Computed values

compound & space group & functional & elastic stiffness constant C$_{11}$ [GPa] & elastic stiffness constant C$_{12}$ [GPa] & elastic stiffness constant C$_{44}$ [GPa] \\
\hline
cubic MoFe$_{4}$Ru & F-43m & DFT (r2SCAN) & 285 & 151 & 106 \\